HfMoN2 (No. 164) / revPBE (remark: doubtful: it includes the strain energy of another functional's geometry) / E_form: -0.87 eV atom⁻¹
PdPtNi6Si8 (No. 6) / GGA-PBEsol / E_form: -0.60 eV atom⁻¹
BiInSe2Te, free-standing 2D crystal, +1% biaxial strain in its plane / PBE0@PBE / computed band gap E_g: 2.13 eV
ordered Sc0.125In0.875N (No. 12), -2% uniaxial strain along [001] / GGA-PBE / longest N–neighbour distance in the first coordination sphere: 2.379 Å / mean transverse strain ε_trans: 0.517 %